Simulation summary

crystal, symmetry, system, functional, density of states within about 0.4 eV of the Fermi level [states/eV per atom]
HfZr3Ta2N6, "Cm, no. 8", -, HSE06, 0.275
Sc6ZnSb2, "P-62m, no. 189", "Hf replacing Sc (12-fold site), 8.33% Hf", PBEsol, 1.278